Computed values

formula	space group	system	method	GGA-PBEsol atomic volume [Å3/atom]	PBEsol formation enthalpy ΔH_f at 0 K [eV/atom]	maximum local magnetic moment (PBEsol) [μ_B]
Be17 Fe2	R3̄m, #166	compare: mixture	PBEsol	7.98	-0.108	0.00